Within PET-OMAD-S (machine-learned potential), trigonal InGaTe [P3m1] is found to have a volume of 26 Å³ per atom.
orthorhombic HfWTi₂Si₄ [Pmm2] was studied in SevenNet-l3i5 (machine-learned potential), where its shear modulus (Hill average) equals 62.83 GPa, its Young's modulus (Hill average) equals 163.8 GPa, its Poisson's ratio (Hill average) equals 0.303, its longitudinal speed of sound in a polycrystal equals 5.440 km/s, its transverse speed of sound in a polycrystal equals 2.890 km/s and its elastic Debye temperature equals 383.6 K.
Within HSE06 hybrid DFT, monoclinic In₅PBi₂Sb₂ [C2/m] is found to have a computed band gap of 0.0 eV.
Within DFT (PBEsol), monoclinic Ti₂Ta₂C₃ [C2/m] is found to have a lowest optical phonon at the zone centre (negative if imaginary) of 146.8 cm⁻¹.
Within SevenNet-l3i5+D3(BJ) (machine-learned potential), monoclinic MgHg₃SSe₂Te [Cm] ((100) plane strained biaxially by +2.4%) is found to have an energy relative to the unstrained cell of 6.918 meV/atom and a mean in-plane stress, positive in tension of 1.578 GPa.
Within optB88-vdW, Pb3Zn2SeSTe3 [Cm] is found to have a computed smallest direct gap of 1.018 eV.
monoclinic La₂YTl₃Se₆ [C2/m] was studied in DFT (PBEsol), where its mean electronic relative permittivity equals 8.329 and its long-wavelength refractive index (mean over directions) equals 2.886.
NaSrCaInBr6 [R3] was studied in HSE06 hybrid DFT, where its formation energy equals -1.9 eV per atom.
Within AK13, trigonal Sc₂InN₃ [P3̄m1] is found to have a computed smallest direct gap of 2.617 eV.
tetragonal Lu₂S [P4/nmm] was studied in SG4, where its formation energy equals -1.3 eV per atom.
Within r2SCAN meta-GGA, TiSiC2 [R3m] (-0.5% uniaxial strain along [0001]) is found to have a computed band gap of 1.6 eV.
Within HSE06 hybrid DFT, cubic TiRuAl₂ [F4̄3m] (pressure: 4 GPa) is found to have a computed band gap of 0.9 eV.
Within r2SCAN meta-GGA, hexagonal BaCdOPo [P6₃mc] is found to have a lowest optical phonon at the zone centre (negative if imaginary) of 29.81 cm⁻¹.
Ti2Mo2GeSi [P4mm] (on the lattice of Ti2V2GeSi) was studied in LAK, where its computed band gap equals 0.0 eV.
tetragonal Pb₃HgTe₄ [P4/mmm] was studied in mBEEF, where its volume equals 33 Å³ per atom.
tetragonal NaLuO₂ [I4₁/amd] was studied in r2SCAN meta-GGA, where its mean lattice thermal conductivity at 300 K equals 10.20 W/(m K), its lattice thermal conductivity across the c axis at 300 K equals 11.12 W/(m K), its lattice thermal conductivity along the c axis at 300 K equals 8.363 W/(m K) and its mean lattice thermal conductivity at 300 K with a single isotope of each element equals 10.21 W/(m K).
Within DFT (PBEsol), Fr2AgAsCl6 [Fm-3m] (-1.2% biaxial strain in the (001) plane) is found to have a lowest optical phonon at the zone centre (negative if imaginary) of 39.71 cm⁻¹, a mean electronic relative permittivity of 5.455, a long-wavelength refractive index (mean over directions) of 2.336 and a birefringence (extraordinary less ordinary index) of -0.065.
Within DFT-LDA, tetragonal Mg₂PtAg [P4/mmm] is found to have a formation energy of -0.6 eV per atom.
Within HSE06 hybrid DFT, rhombohedral Pb₄ZnS₅ [R3̄m] is found to have a density of 7.201 g/cm³, a mean distance to the nearest neighbour of 2.871 Å, a lattice constant a of 4.082 Å, a lattice constant c of 50.54 Å and a mean distance from the Zn site to its 6 nearest neighbours of 2.685 Å.
Within DFT (PBEsol), monoclinic Na₃Cu₂AuC₆ [C2/m] is found to have a hole mass (harmonic mean over directions) of 1.331 m_e, a shear modulus (Hill average) of 23.89 GPa, a Young's modulus (Hill average) of 61.37 GPa, a highest zone-centre vibration of the computed cell of 1977 cm⁻¹, a Poisson's ratio (Hill average) of 0.284 and a longitudinal speed of sound in a polycrystal of 4.607 km/s.
NbAs2 [P6422] was studied in DFT (PBEsol), where its formation energy equals -0.3 eV per atom.
Within B3LYP, orthorhombic SrO₂ [Cmcm] (-3% strain along the [100] axis, no transverse cell relaxation) is found to have a computed band gap of 4.8 eV.
rutile GeO₂ [P4₂/mnm] was studied in QSGW, where its computed smallest direct gap equals 5.446 eV. In experiments on GeO2 (P42/mnm), the band gap is 4.68 eV (rutile).
hexagonal BaBr2 [P-62m] was studied in r2SCAN meta-GGA, where its lattice constant a equals 8.543 Å, its lattice constant c equals 4.882 Å, its density equals 4.797 g/cm³, its mean distance to the nearest neighbour equals 3.322 Å, its shortest distance from Br to its first shell of neighbours equals 3.226 Å and its longest distance from Br to its first shell of neighbours equals 3.914 Å. Measurements on BaBr2 (Pnma) find a density of 4781 kg/m³ (297 K).
Within PET-OMat-S (machine-learned potential), tetragonal BaIn₂Ga₂ [I4/mmm] (pressure: 6 GPa) is found to have a lowest optical phonon at the zone centre (negative if imaginary) of 59.00 cm⁻¹.
cubic B₄As₃N [P4̄3m] was studied in vdW-DF3-opt2, where its volume equals 12 Å³ per atom.
Within DFT (PBEsol), orthorhombic RhCuAl₂ [Pmmm] (lattice fixed to that of AgCuAl₂) is found to have a density of states within about 0.2 eV of the Fermi level of 0.344 states/eV per atom and a mean Fermi velocity of 7.565 10⁵ m/s.
trigonal SnBi₄S₇ [P3̄m1] (uniaxial [112̄0] strain of +2.4%) was studied in r2SCAN+rVV10, where its volume equals 26 Å³ per atom.
Within r2SCAN+rVV10, orthorhombic ZrTi₂Co₆Sn₃ [Immm] (remark: doubtful: it includes the strain energy of another functional's geometry) is found to have an energy of mixing from ZrCo2Sn and TiCo2Sn in the Fm-3m structure of 10.13 meV/atom.
Rb2LiIrCl6 [I4/m] was studied in PET-MAD-S 1.6 (machine-learned potential) (remark: doubtful), where its bulk modulus equals 28 GPa.
Within HSE06 hybrid DFT, Sn2PbSi [I-42d] (+1% uniaxial strain along [110]) is found to have a volume of 32 Å³ per atom.
tetragonal YScCu₂O₂Te₂ [P4mm] was studied in TASK (remark: doubtful), where its hole mass (harmonic mean over directions) equals 0.506 m_e.